Simulation summary

Compound & Case & Functional & Remark & Defect level (+1/-1) above the valence band edge of monolayer MoS₂ [eV] \\
\hline
near-interface hydrogen interstitial in a-Al₂O₃/ML-MoS₂ & on the a-Al₂O₃ side, 0.4 Å from interface 1, bonds: 1 O at charge +1, 1 S at charge -1 & HISS & one site in one model; one charge is only metastable; the same calculation in HSE06 missed its lab check & 2.82 \\